Computed values

- O vacancy filled by one H in amorphous In-Al-Zn oxide, In:Al:Zn atomic ratio 3:1:2: HISS (remark: a learned potential made the glass; not checked against measurements; leaves out levels buried in the valence band; some of its traps are shallow in r2SCAN, and may ionise in a larger cell) standard deviation over sites of the occupied Kohn-Sham defect level, charge -1 0.31 eV
- indium gallium oxide (amorphous, 1 In per 2 Ga), O atom (bonded to 1 In and 2 Ga at 1.80 to 2.08 Å), pristine, quenched model 7: DFT-r2SCAN (remark: such values missed their lab check; a learned potential made the glass) ¹⁷O C_Q 4.94 MHz, EFG asymmetry parameter η 0.69
- the reaction SiHCl3* → SiCl3* + H* on Si-terminated C54-TiSi2(111) precovered with 8.8 Br per nm², 1.36 nm² cell: r2SCAN+rVV10//rev-vdW-DF2 (remark: the same calculation in rev-vdW-DF2 missed its lab check on clean surfaces' barriers; the layer has a lower arrangement that the search missed; the surface itself rearranges; the search may have missed a lower arrangement of the layer; may include a further rebuilding of the surface; the layer is metastable) energy of the activated complex relative to the reactant in the gas phase 1.48 eV
- HCOO adsorbed on Ru(10-15) in the presence of 1.8 preadsorbed ethylbenzene molecules per nm², 1.69 nm² cell, PhEt: ethylbenzene: rev-vdW-DF2 q_ads (Bader) -0.66 e, ΔWF on adsorption -0.04 eV, maximum harmonic vibrational wavenumber of the adsorbate 2927 cm-1
- C2H4 adsorbed on bare monoclinic HfO2(001), coverage 0.95 per nm², intact: r2SCAN+rVV10 (remark: the surface is metastable, as it has a lower form; a bond of the surface opens) substrate deformation energy E_def,sub 1.32 eV, adsorbate preparation energy 3.58 eV, adsorbate-surface interaction energy relative to the deformed fragments -6.14 eV, nonlocal dispersion contribution to the adsorption energy -0.26 eV, ΔZPE of adsorption 0.10 eV, maximum harmonic frequency of the adsorbate 3081 cm-1
- the gas-phase addition MoOCl3 + HI → Mo(OH)Cl3I: PW6B95-D3(BJ)//ωB97X-D3(BJ) (remark: not checked against measurements) H(products) − H(reactants) at 298 K -10.0 kJ mol⁻¹
- reaction Al(Me-amd)Cl2* → Al(Me-amd)Cl* + Cl* on Al-terminated Ni2Al3(10-11), Me-amd: N,N'-dimethylacetamidinate: r2SCAN+rVV10//rev-vdW-DF2 (remark: the same calculation in rev-vdW-DF2 missed its lab check; the barrier may be far too high, as the path may not begin at the reactant's lowest pose) E_a from the adsorbed reactant 0.69 eV, energy of the activated complex relative to the reactant in the gas phase -2.19 eV
- isolated Cr adatom on Pd(100): r2SCAN+rVV10 (remark: this method missed its lab check on barriers; the slab's magnetism may be an artefact) E_a for hopping along the fast-diffusion direction 0.688 eV, exchange diffusion barrier with a surface atom 0.663 eV
- ScAl7N8 (Cm), vanadium (V, which isn't a vacancy) on Sc's site, an ordered alloy: r2SCAN with HSE06 band edges (remark: less sure for a partly filled d or f shell; the host's gap may be too narrow; this method missed its lab check) (2+/1+) CTL above the VBM 2.02 eV, (2+/1+) CTL below the CBM 3.32 eV, (1+/0) CTL above the VBM 2.88 eV, (1+/0) CTL below the CBM 2.47 eV, (0/1-) CTL above the VBM 5.02 eV, (0/1-) CTL below the CBM 0.32 eV
- gallium zinc oxide (amorphous, 5 Ga per 1 Zn), O atom (bonded to 3 Ga; 2.91 Å from the defect) at interstitial H (charge -1; as H on metal; nearest metals Ga at 1.5 Å, Ga at 2.5 Å, Ga at 2.8 Å, Ga at 2.9 Å and Ga at 2.9 Å): DFT-r2SCAN (remark: not checked against measurements; a learned potential made the glass; usually not the lowest form at this charge; includes a lasting rearrangement of the glass; without the cell's charged background, about 0.2 eV higher per unit of positive charge; with the core hole its sign may differ) initial-state contribution to the O 1s binding energy shift from the average over O atoms in the defect-free film 0.07 eV, O 1s binding energy shift without final-state effects, relative to the same atom in the absence of the defect -0.06 eV
- zincblende gallium phosphide, substitutional Ti on the Ga site (TiGa), charge 0, spin 1/2, about D2 symmetry, nucleus: Ga with 4 P at 2.36 to 2.37 Å, 3.88 Å from the atom with the most spin, mean of 4 alike: DD-PBE0 on HSE06 geometries (remark: the isotropic part lacks core polarization) Fermi contact term for ⁶⁹Ga 2.53 MHz, ⁶⁹Ga anisotropic hyperfine parameter b (A∥ = a + 2b) -0.46 MHz
- gallium zinc oxide (amorphous, 2 Ga per 1 Zn), Ga atom (bonded to 4 O; 3.56 Å from the defect) at interstitial H (charge -1; as H on metal; nearest metals Ga at 1.5 Å, Zn at 2.4 Å, Ga at 2.5 Å, Ga at 2.9 Å and Ga at 3.3 Å): DFT-r2SCAN (remark: such values missed their lab check; a learned potential made the glass; usually not the lowest form at this charge; the sign means little, as η is near 1) gallium-71 quadrupolar coupling C_Q 13.8 MHz, EFG asymmetry parameter η 0.95